Computed values

[r2SCAN] MgRh6B5 (C2/m): 4d-projected local density of states at the Fermi level per eV per rhodium atom = 0.32, 2p-projected local density of states at the Fermi level per eV per boron atom = 0.083
[r2SCAN] Y-Mg-Pd compound YMgPd₆ (P4/mmm): 4d-projected local density of states at the Fermi level per eV per yttrium atom = 0.62, 4d-projected local density of states at the Fermi level per eV per palladium atom = 0.79
[r2SCAN+rVV10] Na₂ZrSnSe₄ (sodium zirconium tin selenide) (P2/m): 4d-projected local density of states at the Fermi level per eV per zirconium atom = 0.40, 5s-projected local density of states at the Fermi level per eV per tin atom = 0.057, 5p-projected local density of states at the Fermi level per eV per tin atom = 0.003, 4p-projected local density of states at the Fermi level per eV per selenium atom = 0.037
[r2SCAN+rVV10] ZnC (zinc carbide) (P3̄m1): 3d-projected local density of states at the Fermi level per eV per zinc atom = 0.005, 2p-projected local density of states at the Fermi level per eV per carbon atom = 0.054
[r2SCAN] Ho-Fe-Ga compound Ho₄FeGa₁₂ (Im3̄m): 5d-projected local density of states at the Fermi level per eV per holmium atom = 0.23, 3d-projected local density of states at the Fermi level per eV per iron atom = 0.83, 4s-projected local density of states at the Fermi level per eV per gallium atom = 0.053, 4p-projected local density of states at the Fermi level per eV per gallium atom = 0.14
[r2SCAN] CaRh₄Sb₁₂ (calcium rhodium antimonide) (Im3̄): 3d-projected local density of states at the Fermi level per eV per calcium atom = 0.16, 4d-projected local density of states at the Fermi level per eV per rhodium atom = 0.46, 5s-projected local density of states at the Fermi level per eV per antimony atom = 0.081, 5p-projected local density of states at the Fermi level per eV per antimony atom = 0.20
[r2SCAN] Y-Ni-In compound Y₁₁Ni₄In₉ (Cmmm): 4d-projected local density of states at the Fermi level per eV per yttrium atom = 0.68, 3d-projected local density of states at the Fermi level per eV per nickel atom = 0.26, 5s-projected local density of states at the Fermi level per eV per indium atom = 0.032, 5p-projected local density of states at the Fermi level per eV per indium atom = 0.27
[r2SCAN] Mg-Ni-Ga compound MgNi₁₂Ga₃ (P4/mmm): 3d-projected local density of states at the Fermi level per eV per nickel atom = 0.54, 4s-projected local density of states at the Fermi level per eV per gallium atom = 0.12, 4p-projected local density of states at the Fermi level per eV per gallium atom = 0.13
[r2SCAN] TiVAl6 (P4/mmm): 3d-projected local density of states at the Fermi level per eV per titanium atom = 0.80, 3d-projected local density of states at the Fermi level per eV per vanadium atom = 1.23, 3p-projected local density of states at the Fermi level per eV per aluminum atom = 0.15
[r2SCAN] ScCo₃Ge₂ (scandium cobalt germanide) (P6/mmm): 3d-projected local density of states at the Fermi level per eV per scandium atom = 0.34, 3d-projected local density of states at the Fermi level per eV per cobalt atom = 0.58, 4s-projected local density of states at the Fermi level per eV per germanium atom = 0.019, 4p-projected local density of states at the Fermi level per eV per germanium atom = 0.19
[r2SCAN+U] AgMn₇O₁₂ (silver manganese oxide) (Im3̄): 4d-projected local density of states at the Fermi level per eV per silver atom = 0.034, 3d-projected local density of states at the Fermi level per eV per manganese atom = 0.29, 2p-projected local density of states at the Fermi level per eV per oxygen atom = 0.12
[r2SCAN] Ba-Sr-Ag compound BaSr₅Ag (P2₁/m): 5d-projected local density of states at the Fermi level per eV per barium atom = 1.08, 4d-projected local density of states at the Fermi level per eV per strontium atom = 0.76, 4d-projected local density of states at the Fermi level per eV per silver atom = 0.019
[r2SCAN] Zr-Pt-Zn compound ZrPtZn (Cmcm): 4d-projected local density of states at the Fermi level per eV per zirconium atom = 0.91, 5d-projected local density of states at the Fermi level per eV per platinum atom = 0.18, 3d-projected local density of states at the Fermi level per eV per zinc atom = 0.010
[r2SCAN+rVV10] LiAc₆Si₂S₁₄ (P3): 6d-projected local density of states at the Fermi level per eV per actinium atom = 0.051, 5f-projected local density of states at the Fermi level per eV per actinium atom = 0.072, 3p-projected local density of states at the Fermi level per eV per silicon atom = 0.010, 3p-projected local density of states at the Fermi level per eV per sulfur atom = 0.70
[r2SCAN] La2TaVN5 (P21): 5d-projected local density of states at the Fermi level per eV per lanthanum atom = 0.097, 4f-projected local density of states at the Fermi level per eV per lanthanum atom = 0.018, 5d-projected local density of states at the Fermi level per eV per tantalum atom = 0.13, 3d-projected local density of states at the Fermi level per eV per vanadium atom = 0.30, 2p-projected local density of states at the Fermi level per eV per nitrogen atom = 0.021
[r2SCAN] Zr5TiN6 (C2/m): 4d-projected local density of states at the Fermi level per eV per zirconium atom = 0.47, 3d-projected local density of states at the Fermi level per eV per titanium atom = 1.16, 2p-projected local density of states at the Fermi level per eV per nitrogen atom = 0.11
[r2SCAN+U] La₃NiAl₂O₉ (lanthanum nickel aluminum oxide) (P321): 5d-projected local density of states at the Fermi level per eV per lanthanum atom = 0.001, 4f-projected local density of states at the Fermi level per eV per lanthanum atom = 0.001, 3d-projected local density of states at the Fermi level per eV per nickel atom = 0.077, 3p-projected local density of states at the Fermi level per eV per aluminum atom = 0.001, 2p-projected local density of states at the Fermi level per eV per oxygen atom = 0.019
[r2SCAN] Mg-Ag-Au compound Mg₄Ag₂Au₃ (C2/m): 4d-projected local density of states at the Fermi level per eV per silver atom = 0.027, 5d-projected local density of states at the Fermi level per eV per gold atom = 0.049
[r2SCAN] Nb-V-Mo compound NbV₆Mo₂ (C2/m): 4d-projected local density of states at the Fermi level per eV per niobium atom = 0.67, 3d-projected local density of states at the Fermi level per eV per vanadium atom = 1.30, 4d-projected local density of states at the Fermi level per eV per molybdenum atom = 0.46
[r2SCAN] Y-Ir-Au-Ga compound Y₂IrAuGa₄ (Amm2): 4d-projected local density of states at the Fermi level per eV per yttrium atom = 0.56, 5d-projected local density of states at the Fermi level per eV per iridium atom = 0.41, 5d-projected local density of states at the Fermi level per eV per gold atom = 0.071, 4s-projected local density of states at the Fermi level per eV per gallium atom = 0.023, 4p-projected local density of states at the Fermi level per eV per gallium atom = 0.24
[r2SCAN] PaPuP₂ (protactinium plutonium phosphide) (R3̄m): 6d-projected local density of states at the Fermi level per eV per protactinium atom = 0.38, 5f-projected local density of states at the Fermi level per eV per protactinium atom = 1.32, 6d-projected local density of states at the Fermi level per eV per plutonium atom = 0.25, 5f-projected local density of states at the Fermi level per eV per plutonium atom = 0.66, 3p-projected local density of states at the Fermi level per eV per phosphorus atom = 0.039
[r2SCAN] ScZr2TiN4 (P2/m): 3d-projected local density of states at the Fermi level per eV per scandium atom = 0.28, 4d-projected local density of states at the Fermi level per eV per zirconium atom = 0.50, 3d-projected local density of states at the Fermi level per eV per titanium atom = 1.02, 2p-projected local density of states at the Fermi level per eV per nitrogen atom = 0.10
[r2SCAN] MoMnAs₂ (molybdenum manganese arsenide) (Pmn2₁): 4d-projected local density of states at the Fermi level per eV per molybdenum atom = 0.53, 3d-projected local density of states at the Fermi level per eV per manganese atom = 0.21, 4s-projected local density of states at the Fermi level per eV per arsenic atom = 0.014, 4p-projected local density of states at the Fermi level per eV per arsenic atom = 0.094
[r2SCAN] WMo (Imma): 5d-projected local density of states at the Fermi level per eV per tungsten atom = 0.33, 4d-projected local density of states at the Fermi level per eV per molybdenum atom = 0.44